Calculated properties

[r2SCAN+rVV10] wurtzite ZnO doped with Ce (4.17% of cation sites), charge-compensated by cation vacancies (4.17% of cation sites), zero external stress, random alloy modelled by one Zn44Ce2O48 SQS (remark: this method missed its lab check): optical permittivity perpendicular to c = 4.40, optical permittivity along c = 4.53
[r2SCAN] Mg and Ti co-doped wurtzite GaN (16.7% and 16.7% of cation sites, respectively), (0001) film, +2% biaxial strain, one Ga32Mg8Ti8N48 SQS (remark: the same calculation in r2SCAN+rVV10 missed its lab check): optical permittivity perpendicular to c = 5.88, optical permittivity along c = 6.06
[LDA] Be and Hf co-doped wurtzite GaN (8.33% and 8.33% of cation sites, respectively), zero external stress, random alloy modelled by one Ga40Be4Hf4N48 SQS (remark: the same calculation in r2SCAN+rVV10 missed its lab check): optical permittivity perpendicular to c = 5.89, optical permittivity along c = 6.12
[r2SCAN] Mg and Si co-doped wurtzite GaN (8.33% and 8.33% of cation sites, respectively), (0001) film, +2% biaxial strain, one Ga40Mg4Si4N48 SQS (remark: the same calculation in r2SCAN+rVV10 missed its lab check): optical permittivity perpendicular to c = 5.36, optical permittivity along c = 5.39
[HSE06] wurtzite-type GaN with chromium substituted on 8.33% of the cation sites, zero external stress, random alloy modelled by one Ga44Cr4N48 SQS (remark: the same calculation in r2SCAN+rVV10 missed its lab check): optical permittivity perpendicular to c = 5.39, optical permittivity along c = 5.59
[r2SCAN+rVV10] Na and B co-doped wurtzite ZnO (25% and 25% of cation sites, respectively), zero external stress, random alloy modelled by one Zn24Na12B12O48 SQS (remark: this method missed its lab check): optical permittivity perpendicular to c = 3.29, optical permittivity along c = 3.27
[r2SCAN+rVV10] wurtzite GaN with Ca on 12.5% of the cation sites and Ge on 12.5% of the cation sites, stress-free, one quasi-random Ga36Ca6Ge6N48 cell (remark: this method missed its lab check): optical permittivity perpendicular to c = 5.59, optical permittivity along c = 5.69
[PBEsol] wurtzite-type ZnO with cadmium substituted on 8.33% of the cation sites, (0001) film, +3% biaxial strain, one Zn44Cd4O48 SQS (remark: the same calculation in r2SCAN+rVV10 missed its lab check; the gap is narrow, which makes responses unsure): optical permittivity perpendicular to c = 5.72, optical permittivity along c = 5.58